First-principles data

[PBEsol] Ta2CoIrSi2 (space group P-4m2): ΔEf = -0.69 eV/atom
[LDA] Li2AgF3 (space group P-3m1), at p = 6 GPa: median of the optical transition energies = 7.786 eV
[AM05] Ba2AuAg3Pb4 (space group P-4m2): DOS within ~0.2 eV of EF = 0.511 states/eV per atom
[HSE12s] Cu3AgCd2Si2Se4Te4 (space group C2): theoretical band gap Eg = 1.14 eV
[GAM] RuAg6Pd2 (space group Immm) (remark: doubtful): DOS within ~0.2 eV of EF = 0.763 states/eV per atom, max. atomic spin moment ms = 2.037 Bohr magnetons
[WC] Hf2TiRu (space group P4/mmm) (remark: doubtful: it includes the strain energy of another functional's geometry): ΔEf = -0.33 eV/atom
[DD-RSH-CAM] C4H3F2N (space group Pbca), at p = 2 GPa: theoretical lowest direct bandgap = 6.409 eV
[SevenNet-0+D3(BJ) (machine-learned potential)] ZrP2O6Cl2 (space group P-3m1): ΔEf = -2.34 eV/atom
[r2SCAN] Pt2Si3 (space group P63/mmc), +1% uniaxial strain parallel to [11-20]: average volume per atom = 15.9 Å3/atom
[HSE06] Ba2SrY3Ag3Sn3 (space group Imm2): average volume per atom = 29.7 Å3/atom
[MACE-MPA-0 (machine-learned potential)] PbGe3C (space group Imm2): average volume per atom = 20.2 Å3/atom
[HSE06+BSE] C2H5NO2 (space group P1), at p = 4 GPa: binding energy of the lowest Q = 0 exciton = 3.045 eV, energy of the lowest optically active exciton = 5.865 eV, n(589 nm) with excitonic effects = 1.792
[PET-OMat-S (machine-learned potential)] V2Ir3Zn (space group P4/mmm): bulk modulus B0 = 224 GPa
[MS-PBEl] Hf2VC2N (space group Imm2), using the Hf2NbC2N cell parameters: DOS within ~0.2 eV of EF = 0.428 states/eV per atom
[WC] Li2HgGeS2Se2 (space group Fmm2), -2% biaxial strain in the (001) plane (remark: doubtful): hole effective mass mh* harmonically averaged over directions = 0.942 m_0
[MACE-MPA-0 (machine-learned potential)] NbTa3C2 (space group C2/m): average volume per atom = 13.9 Å3/atom
[r2SCAN] UCu2As2 (space group P-3m1): DOS within ~0.2 eV of EF = 0.422 states/eV per atom, spin polarisation in the vicinity of the Fermi level = 64.72 %, max. atomic spin moment ms = 2.208 Bohr magnetons
[PBEsol] Pd2AuBi4 (space group R-3m), at p = 1 GPa: average volume per atom = 24.2 Å3/atom
[HSE12] MgMnCoPt (space group P-43m): DOS within ~0.4 eV of EF = 0.371 states/eV per atom, spin polarisation in the vicinity of the Fermi level = -41.49 %, max. atomic spin moment ms = 3.996 Bohr magnetons
[PBEsol] TaNi2 (space group Fd-3m): DOS within ~0.2 eV of EF = 1.397 states/eV per atom, modulus of rigidity (Hill average) = 110.0 GPa, E_Hill = 287.6 GPa, elastic constant C11 = 362.1 GPa, elastic constant C12 = 193.0 GPa, elastic constant C44 = 131.1 GPa
[SCAN] Cr5Pb (space group Cmmm): DOS within ~0.2 eV of EF = 0.591 states/eV per atom
[PET-OMat-S (machine-learned potential)] Hf3Pt4Ge4 (space group Immm): average volume per atom = 17.3 Å3/atom
[HSE06] Sc6YInAl4N12 (space group Cm): theoretical band gap Eg = 3.47 eV
[PBEsol] Sn2Zn3Te2O3 (space group P1): average volume per atom = 20.0 Å3/atom
[r2SCAN] Fe3AlGe2 (space group P6/mmm): net magnetization = 0.99 μ_B/atom
[r2SCAN+D3(BJ)] Hf2TiS4Se2 (space group Cm): average volume per atom = 22.2 Å3/atom
[HSE06] La3Y2AlO9 (space group P3m1): ρ_calc = 5.987 g/cc, average nearest-neighbor distance = 2.247 angstrom, cell parameter a = 3.736 angstrom, length of lattice vector c = 17.56 angstrom, average of the 4 shortest interatomic distances from the Al site = 2.076 angstrom
[LDA] WSnS4 (space group Cm) (remark: doubtful: it includes the strain energy of another functional's geometry): ΔEf = -0.46 eV/atom
[r2SCAN+rVV10] V6WSi (space group Pm-3): average volume per atom = 13.4 Å3/atom
[HSE06] CoNi4Ru2Al4 (space group P3m1), [11-20], [1-100] shear strain component = +2.25%: DOS within ~0.4 eV of EF = 0.278 states/eV per atom, spin polarisation in the vicinity of the Fermi level = -4.08 %, max. atomic spin moment ms = 1.598 Bohr magnetons
[rVV10] TiFe4Ir (space group F-43m), +2.4% uniaxial strain along [001]: DOS within ~0.2 eV of EF = 1.215 states/eV per atom, spin polarisation in the vicinity of the Fermi level = -24.10 %, max. atomic spin moment ms = 1.865 Bohr magnetons, magnetocrystalline anisotropy energy (positive for an easy axis) = -0.035 meV atom⁻¹, E_MCA/V (easy axis positive) = -0.435 MJ/m³, orbital magnetic moment of the most magnetic element = 0.095 Bohr magnetons
[LDA] C16H4Cl4N4 (space group P-1), at p = 1.5 GPa: theoretical lowest direct bandgap = 1.455 eV